We ran r²SCAN on Ga₃Y₆Mg₂Si (#107) and found that its mean atomic volume is 24 Å³ per atom.
When Si₅C₃Ge₂ (#119) ((001)-plane biaxial strain: +0.8%) is calculated with GFN1-xTB (tight binding), the mean atomic volume is 15 Å³ per atom.
When TaHfCS (#187) is calculated with GGA-PBEsol, the elastic tensor component C33 is 362.8 GPa, the elastic tensor component C44 is 156.8 GPa, the VRH Poisson's ratio is 0.244, the longitudinal wave velocity of the polycrystalline aggregate is 5.612 km/s, the polycrystalline transverse sound velocity is 3.266 km/s and the Debye temperature derived from elastic moduli is 449.6 K.
We ran HSE on Zn₃V (#225) (remark: without LO-TO splitting) and found that its ω_max(Γ) is 223 cm-1.
When IrAuS₂ (#166) is calculated with r²SCAN, the electron band mass is 0.39 m_0.
When SnZnRb₂Te₄ (#121) is calculated with mBEEF, the mean atomic volume is 38 Å³ per atom.
We ran GGA-PBEsol on ordered Mg₀.₇₅Hg₀.₂₅Se (#166) and found that its E_form is -0.9 eV atom⁻¹.
When B₄As₃P (#215) is calculated with GFN1-xTB (tight binding), the bulk elastic modulus is 156 GPa.
We ran HSE03 on Si₄GeC₃ (#215) ((001)-plane biaxial strain: +0.8%) and found that its calculated band gap is 0.0 eV.
We ran SCAN on AgLi₃Cl₄ (#121) (remark: doubtful: it includes the strain energy of another functional's geometry) and found that its E_form is -1.7 eV atom⁻¹.
When AuSrAs (#187) is calculated with HSE, the mean atomic volume is 25 Å³ per atom.
When Ru₂VTa (#123) (constrained to the ZrVRu₂ lattice) is calculated with GGA-PBEsol, the density of states within about 0.2 eV of the Fermi energy is 1.431 states/eV per atom, the avg. Fermi velocity v_F is 2.566 10⁵ m/s, the spin polarization near E_F is 64.32 % and the largest atomic spin magnetic moment is 1.119 μ_B.
When Cu₃WMo₂Ti₃Hf₃ (#44) is calculated with PET-MAD-S 1.6 (machine-learned potential), the bulk elastic modulus is 145 GPa.
When Pt6AgSb (Fm-3m) is calculated with SG4, the density of states within about 0.2 eV of the Fermi energy is 0.741 states/eV per atom, the isotropic shear modulus μ (Hill approximation) is 61.46 GPa, the E_Hill is 169.8 GPa, the elastic tensor component C11 is 296.6 GPa, the elastic tensor component C12 is 209.4 GPa and the elastic tensor component C44 is 77.38 GPa.
When ZnBa₂O₂BrCl (#8) is calculated with HISS+SOC (remark: doubtful), the directional harmonic mean hole mass ⟨1/m_h*⟩⁻¹ is 1.918 m_0.
When GaPt₂TiSr (#119) (-1.5% biaxial strain in (001), no Poisson relaxation) is calculated with r²SCAN-L, the density of states within about 0.2 eV of the Fermi energy is 0.983 states/eV per atom, the energy difference ΔE with respect to the unstrained lattice is 7.251 meV atom⁻¹ and the direction-averaged in-plane stress σ_ip (positive for tension) is -3.400 GPa.
We ran GGA-PBEsol on HfCd₂O₄ (#12) and found that its min. optical phonon freq. at Γ (imag. as negative) is 52.65 cm-1, its one-third of the trace of the high-frequency dielectric tensor is 5.146 and its static refractive index n(0) averaged over directions is 2.268.
We ran MACE-MPA-0 (machine-learned potential) on ZnTiSc₂ (#123) and found that its min. optical phonon freq. at Γ (imag. as negative) is 130.1 cm-1.
When AlTiN₂ (#123) is calculated with GGA-PBEsol, the mean atomic volume is 9 Å³ per atom.
When TaScN₂O (#46) is calculated with GGA-PBEsol, the calculated minimum vertical band gap is 1.252 eV.
We ran GGA-PBEsol on TaYBa₂O₆ (#12) and found that its static relative permittivity is 38. In experiments on Ba(Y0.5Ta0.5)O3 (alloy, Fm-3m), the static permittivity is 33 (ceramic, at microwave frequency).
When wurtzite BeO (P63mc) is calculated with r²SCANh, the calculated band gap is 9.6 eV. Measurements on it find a band gap of 10.59 eV (ground-state structure, not zinc-blende; at Γ).
When SnPbBa₂Se₃S (#6) is calculated with GGA-PBEsol (remark: without LO-TO splitting), the ω_max(Γ) is 189 cm-1.
We ran GGA-PBEsol on In₂K (#74) and found that its mean atomic volume is 31 Å³ per atom.
We ran r²SCAN+D3(BJ) on BiSb3Se6 (Cm) and found that its mean atomic volume is 28 Å³ per atom.
We ran PBEsol+SOC on OsHCl₆ (#12) (under 2 GPa pressure) and found that its magnetic moment is 0.0 μ_B/atom.
We ran HSE on ZrV3C4 (Pmmm) (remark: without LO-TO splitting) and found that its ω_max(Γ) is 804 cm-1.
When Ga₂In₃P₂As₃ (#5) is calculated with GGA-PBEsol (remark: doubtful: the gap is so narrow that the bands may be inverted), the directional harmonic mean hole mass ⟨1/m_h*⟩⁻¹ is 0.061 m_0.
When Zr₃Sb₂ (#166) is calculated with GGA-PBEsol, the mean atomic volume is 24 Å³ per atom.
We ran HSE on Ca2SnSe3 (P-3m1) and found that its calculated minimum vertical band gap is 1.883 eV.
We ran HISS on Zn₂Hg₄SeTe₅ (#8) and found that its electron band mass is 0.06 m_0.
We ran r²SCAN+D3(BJ) on Bi2Cl2I3Br (P1) and found that its crystal density is 4.998 g/cm³, its average nearest-neighbor distance is 2.880 Å, its lattice parameter along the a axis is 7.156 Å, its b is 7.202 Å, its lattice parameter c is 7.324 Å and its Bi-site bond length averaged over the 6 nearest neighbours is 2.936 Å.